First-principles data

Crystal	Space group	Case	Method	Remark	Result
InP/GaP0.3125Sb0.6875 on InP(001)	-	-	HSE06 with spin–orbit coupling	-	conduction band offset (GaP$_{0.3125}$Sb$_{0.6875}$ relative to InP) 0.425 eV; calculated band gap E$_g$ of GaP$_{0.3125}$Sb$_{0.6875}$ 0.926 eV
SrIr	Cmcm, #63	-	DFT-r2SCAN	-	Ir quadrupolar coupling constant C$_Q$ (absolute value) 84.2 MHz; highest nuclear quadrupole resonance frequency of iridium 47.9 MHz
Y$_2$ZnGa$_2$	C2/m, #12	-	DFT-r2SCAN	-	spin-wave stiffness 525 meV Å²; exchange stiffness A 1.1 pJ/m
Nb$_3$Ge/Ga$_2$AsSb(001)	-	-	DFT-r2SCAN	-	γ$_{int}$ 0.33 J/m²
CsTlRhF$_6$	P312, #149	-	r²SCAN shifted to the HSE06 gap	-	direct contribution to the absorption coefficient at 589 nm 1.9 per μm; ideal solar conversion efficiency of a 0.5 micron thick PV cell without phonon-assisted absorption 8.0 %
MnFeGa	Pnma, #62	-	r²SCAN with spin–orbit coupling	-	MCA constant 0.14 MJ/m³; magnetic anisotropy ΔE 0.018 meV per magnetic atom
CrIr$_3$	Pmmn, #59	-	r²SCAN with spin–orbit coupling	-	MCA constant 3.88 MJ/m³; magnetic anisotropy ΔE 1.3 meV per magnetic atom
Zr$_6$CoNi	I4/mmm, #139	-	r²SCAN with spin–orbit coupling	-	MCA constant -0.099 MJ/m³; magnetic anisotropy ΔE -0.097 meV per magnetic atom
KHg(HF$_2$)F$_4$	P-1, #2	-	DFT-r2SCAN	-	Hg quadrupolar coupling constant C$_Q$ (absolute value) 129 MHz; highest nuclear quadrupole resonance frequency of mercury 65.5 MHz; H-site V$_{zz}$ 0.61 ×10²¹ V/m²; H quadrupolar coupling constant C$_Q$ (absolute value) 0.042 MHz; highest nuclear quadrupole resonance frequency of hydrogen 0.034 MHz
1L PbI$_2$ supported on Ir(110)	-	-	r²SCAN+rVV10 with HSE06 band edges	the sheet didn't stay whole; this method failed a lab check: a barrier's change between two contacts, against spectra	Schottky barrier Φ$_n$ 0.301 eV
Bi$_2$Ge$_3$Te$_6$	R-3m, #166	positive charge carriers (holes)	HSE06 with spin–orbit coupling	-	Seebeck coefficient at 300 K and a carrier concentration of 1e+21 cm⁻³ 40 μV/K
Sr6Ca3Ir	Cmcm	193Ir Mössbauer spectrum	DFT-r2SCAN	-	QS(Ir) -0.59 mm/s; Ir-site V$_{zz}$ -3.80 ×10²¹ V/m²; electric field gradient asymmetry η at the iridium nucleus 0.26
herzenbergite (tin(II) sulfide)	-	-	HSE06 with spin–orbit coupling	-	σ$_a$/τ (undoped, 300 K) 4.8e-06 ×10¹⁸ per Ω m s; σ$_{bb}$/τ at zero doping and T = 300 K 5.7e-06 ×10¹⁸ per Ω m s
LaGaOS$_2$	Pbcm, #57	antisite sulfur on the oxygen sublattice ($\mathrm{S_{O}}$), in the growth that favours it most	r²SCAN with HSE06 band edges	-	formation energy in the 0 charge state with the Fermi level at the valence band maximum 1.26 eV
YRuIrGa$_2$	I-4m2, #119	-	DFT-r2SCAN	-	Ir-site V$_{zz}$ 26.7 ×10²¹ V/m²; electric field gradient asymmetry η at the iridium nucleus 0.00; Ir quadrupolar coupling constant C$_Q$ (absolute value) 527 MHz; highest nuclear quadrupole resonance frequency of iridium 263 MHz
pyrochlore Cd$_2$Re$_2$O$_7$	-	-	vdW-DF-cx	-	local spin moment on Re 0.00 Bohr magnetons
NiPd$_8$Ga$_2$	C2/m, #12	-	r²SCAN with spin–orbit coupling	-	MCA constant 0.20 MJ/m³; magnetic anisotropy ΔE 0.20 meV per magnetic atom
AgBiSeS	P63mc	-	r²SCAN with spin–orbit coupling	The undoped crystal's own electrons and holes change the coefficient by 10 μV/K or more up to 10¹⁹ per cm³ at 600 K and up to 10²⁰ at 900 K, and the second set's often at heavier doping and lower temperature too. Those values, of which some even have their sign reversed, hang on the gap, and on giving electrons and holes the same relaxation time. r2SCAN usually makes a gap too narrow. HSE06 gives these bands a gap of 0.85 eV	intrinsic conductivity per unit relaxation time (σ/τ) at T = 300 K 5.5e-05 ×10¹⁸ per Ω m s
Ca$_2$InSbAs	P2$_1$/m, #11	-	r²SCAN+rVV10	-	light transmittance τ$_v$ of a 10 nm layer 41 %
CaH4C4O6	C2221	at 300 K	DFT-r2SCAN	-	phonon thermal conductivity along the a axis 2.4 W/(m K); lattice thermal conductivity κ$_l$ in the b direction 2.1 W/(m K); κ$_{ph}$ ∥ c 1.8 W/(m K)
V$_4$FeRh$_4$	I4/mmm, #139	-	r²SCAN with spin–orbit coupling	-	orbital moment of Fe for c-axis magnetisation 0.051 Bohr magnetons; Fe orbital magnetic moment (spin quantization axis along a) 0.060 Bohr magnetons
VFeRu$_2$	P4/mmm, #123	-	r²SCAN with spin–orbit coupling	-	orbital moment of Fe for c-axis magnetisation 0.057 Bohr magnetons; orbital moment of Ru for c-axis magnetisation 0.018 Bohr magnetons; Fe orbital magnetic moment (spin quantization axis along a) 0.060 Bohr magnetons; Ru orbital magnetic moment (spin quantization axis along a) 0.019 Bohr magnetons
Ag$_4$InF$_8$	R-3m, #166	-	DFT-r2SCAN	-	Curie temperature T$_C$ 55 K; spin-wave stiffness 140 meV Å²; exchange stiffness A 0.25 pJ/m
NaBa$_3$TaO$_6$	R-3c, #167	lanthanum dopant on a barium site ($\mathrm{La_{Ba}}$), in the growth that favours it most	r²SCAN with HSE06 band edges	further charges may be stable	formation energy in the +1 charge state with the Fermi level at the valence band maximum -3.40 eV
CaRh$_2$O$_4$	Pnma, #62	-	r²SCAN with spin–orbit coupling	The undoped crystal's own electrons and holes change the coefficient by 10 μV/K or more up to 10¹⁹ per cm³ at 900 K, and the second set's often at heavier doping and lower temperature too. Those values, of which some even have their sign reversed, hang on the gap, and on giving electrons and holes the same relaxation time. r2SCAN usually makes a gap too narrow. HSE06 gives these bands a gap of 2.76 eV; The holes are so heavy that they may hop rather than move in bands, which the calculation assumes	Seebeck coefficient at zero doping and 600 K with 1/τ(E) ∝ DOS(E) -1023 μV/K
Fe$_3$Co	Cmmm, #65	-	r²SCAN with spin–orbit coupling	-	MCA constant 0.010 MJ/m³; magnetic anisotropy ΔE 0.0007 meV per magnetic atom
Ac$_2$MgIrO$_6$	P2$_1$/c, #14	-	DFT-r2SCAN	-	abs(m$_{spin}$) on Ir (SOC) 0.12 Bohr magnetons; spin contribution to the total magnetic moment with SOC 0.23 μB per formula unit
BaBi$_3$	Cmcm, #63	-	r²SCAN+rVV10	-	light transmittance τ$_v$ of a 10 nm layer 41 %
Rb$_2$Eu$_2$BiSb	P4mm, #99	-	r²SCAN with spin–orbit coupling	-	MCA constant 0.18 MJ/m³; magnetic anisotropy ΔE 0.15 meV per magnetic atom
ordered ZnSn$_{0.5}$Ge$_{0.5}$P$_2$	I-4, #82	-	DFT-r2SCAN	-	h⁺ polaron eff. mass 0.42 m₀
Cr$_7$Se$_8$	C2/m, #12	-	r²SCAN with spin–orbit coupling	-	MCA constant 0.14 MJ/m³; magnetic anisotropy ΔE 0.036 meV per magnetic atom; anisotropy field B$_a$ 0.34 T
Mg$_2$NF	I4$_1$/amd, #141	vanadium dopant on a magnesium site, in the growth that favours it most	r²SCAN with HSE06 band edges	-	midgap formation energy 1.60 eV